{"formula": "RbLaHfZrO₆", "sg": "Cm", "case": "superlattice with a 1 + 1 repeat", "xc": "GGA-PBEsol", "directional harmonic mean hole mass ⟨1/m_h*⟩⁻¹ [m_0]": 1.387}
{"formula": "BiTeF", "sg": "P63mc", "xc": "r²SCAN", "directional harmonic mean hole mass ⟨1/m_h*⟩⁻¹ [m_0]": 0.538}
{"formula": "Sn₂Ge₂SSeTe₂", "sg": "Pm", "case": "superlattice with a 4 + 4 repeat", "xc": "GLLB-SC", "directional harmonic mean hole mass ⟨1/m_h*⟩⁻¹ [m_0]": 0.199}
{"formula": "HfGeSi₄C₆", "sg": "P3m1", "case": "superlattice with a 1 + 1 repeat", "xc": "GGA-PBEsol", "directional harmonic mean hole mass ⟨1/m_h*⟩⁻¹ [m_0]": 0.631}
{"formula": "Sn₂SSe", "sg": "Pmn2₁", "xc": "LDA", "directional harmonic mean hole mass ⟨1/m_h*⟩⁻¹ [m_0]": 0.233}
{"formula": "Sc4AlInN6", "sg": "Pmmm", "case": "1 + 1 superlattice", "xc": "LDA", "remark": "doubtful", "directional harmonic mean hole mass ⟨1/m_h*⟩⁻¹ [m_0]": 0.436}
{"formula": "NaLiSe₂", "sg": "P6₃/mmc", "xc": "GGA-PBE", "directional harmonic mean hole mass ⟨1/m_h*⟩⁻¹ [m_0]": 0.665}
{"formula": "CdHgZn₂S₂Se₂", "sg": "P3m1", "case": "superlattice with a 3 + 3 repeat", "xc": "GGA-PBEsol", "directional harmonic mean hole mass ⟨1/m_h*⟩⁻¹ [m_0]": 0.236}
{"formula": "BaSrO₄", "sg": "Amm2", "case": "superlattice with a 1 + 1 repeat", "xc": "GGA-PBEsol", "remark": "doubtful", "directional harmonic mean hole mass ⟨1/m_h*⟩⁻¹ [m_0]": 2.117}
{"formula": "SnTiSe4", "sg": "I-4", "xc": "GGA-PBE", "directional harmonic mean hole mass ⟨1/m_h*⟩⁻¹ [m_0]": 0.717}
{"formula": "AlGaAs₂", "sg": "P3m1", "case": "superlattice with a 1 + 1 repeat", "xc": "GLLB-SC", "directional harmonic mean hole mass ⟨1/m_h*⟩⁻¹ [m_0]": 0.214}
{"formula": "InGaAl2N4", "sg": "Pm", "case": "1 + 1 superlattice", "xc": "GGA-PBEsol", "directional harmonic mean hole mass ⟨1/m_h*⟩⁻¹ [m_0]": 0.637}
{"formula": "Sc₂TaNbO₈", "sg": "P-1", "case": "superlattice with a 2 + 2 repeat", "xc": "LDA", "remark": "doubtful", "directional harmonic mean hole mass ⟨1/m_h*⟩⁻¹ [m_0]": 2.400}
{"formula": "BaPbHfSnO6", "sg": "P4mm", "case": "1 + 1 superlattice", "xc": "vdW-DF-cx", "remark": "doubtful", "directional harmonic mean hole mass ⟨1/m_h*⟩⁻¹ [m_0]": 1.681}
{"formula": "Mo₂W₂SeTe₇", "sg": "Pm", "case": "superlattice with a 1 + 1 repeat", "xc": "GGA-PBE", "remark": "doubtful", "directional harmonic mean hole mass ⟨1/m_h*⟩⁻¹ [m_0]": 0.557}
{"formula": "Li₂NbBiO₆", "sg": "R-3", "case": "superlattice with a 1 + 1 repeat", "xc": "GGA-PBE", "directional harmonic mean hole mass ⟨1/m_h*⟩⁻¹ [m_0]": 2.246}
{"formula": "NaAgO", "sg": "P-42m", "case": "superlattice with a 2 + 2 repeat", "xc": "GGA-PBEsol", "remark": "doubtful", "directional harmonic mean hole mass ⟨1/m_h*⟩⁻¹ [m_0]": 0.912}
{"formula": "Cs₄PdPtC₄", "sg": "P-3m1", "case": "superlattice with a 2 + 2 repeat", "xc": "GGA-PBE", "remark": "doubtful", "directional harmonic mean hole mass ⟨1/m_h*⟩⁻¹ [m_0]": 0.519}
{"formula": "BaSrZr₂O₆", "sg": "Pmma", "case": "superlattice with a 2 + 2 repeat", "xc": "LAK", "remark": "doubtful", "directional harmonic mean hole mass ⟨1/m_h*⟩⁻¹ [m_0]": 1.311}
{"formula": "WTeO₆", "sg": "R-3", "case": "superlattice with a 1 + 1 repeat", "xc": "r²SCAN", "directional harmonic mean hole mass ⟨1/m_h*⟩⁻¹ [m_0]": 4.492}
{"formula": "Zn₄TeSeS₂", "sg": "P-4m2", "case": "superlattice with a 3 + 3 repeat", "xc": "GGA-PBE", "remark": "doubtful", "directional harmonic mean hole mass ⟨1/m_h*⟩⁻¹ [m_0]": 0.339}
{"formula": "InGaPAs", "sg": "Pmm2", "case": "superlattice with a 3 + 3 repeat", "xc": "r²SCAN+rVV10", "directional harmonic mean hole mass ⟨1/m_h*⟩⁻¹ [m_0]": 0.149}
{"formula": "tetragonal PbTiO₃", "sg": "P4mm", "xc": "revTPSS", "directional harmonic mean hole mass ⟨1/m_h*⟩⁻¹ [m_0]": 0.573}
{"formula": "LiScSeS", "sg": "P3m1", "case": "2 + 2 superlattice", "xc": "GGA-PBEsol", "directional harmonic mean hole mass ⟨1/m_h*⟩⁻¹ [m_0]": 0.675}
{"formula": "Hf₂GeSiO₈", "sg": "I-4", "xc": "r²SCAN", "remark": "doubtful", "directional harmonic mean hole mass ⟨1/m_h*⟩⁻¹ [m_0]": 1.494}
{"formula": "AlGaN₂", "sg": "P-4m2", "case": "superlattice with a 2 + 2 repeat", "xc": "GGA-PBEsol", "directional harmonic mean hole mass ⟨1/m_h*⟩⁻¹ [m_0]": 0.530}
{"formula": "Cd₃ZnS₂TeSe", "sg": "Pm", "case": "superlattice with a 1 + 1 repeat", "xc": "GGA-PBE", "directional harmonic mean hole mass ⟨1/m_h*⟩⁻¹ [m_0]": 0.195}
{"formula": "Al₃Ga₃P₄As₂", "sg": "Cm", "case": "superlattice with a 1 + 1 repeat", "xc": "GGA-PBEsol", "directional harmonic mean hole mass ⟨1/m_h*⟩⁻¹ [m_0]": 0.229}
{"formula": "Cs₂AgAuO₂", "sg": "C2/m", "case": "superlattice with a 1 + 1 repeat", "xc": "r²SCAN+D3(BJ)", "directional harmonic mean hole mass ⟨1/m_h*⟩⁻¹ [m_0]": 0.594}
{"formula": "ZrTiSi2N4O2", "sg": "P1", "case": "1 + 1 superlattice", "xc": "GGA-PBEsol", "directional harmonic mean hole mass ⟨1/m_h*⟩⁻¹ [m_0]": 1.844}
{"formula": "H₂CaCdO₂Cl₂", "sg": "P3m1", "case": "superlattice with a 3 + 3 repeat", "xc": "r²SCAN", "remark": "doubtful", "directional harmonic mean hole mass ⟨1/m_h*⟩⁻¹ [m_0]": 2.770}
{"formula": "BaSrZrTiO₆", "sg": "Pmm2", "case": "superlattice with a 2 + 2 repeat", "xc": "r²SCAN", "remark": "doubtful", "directional harmonic mean hole mass ⟨1/m_h*⟩⁻¹ [m_0]": 1.444}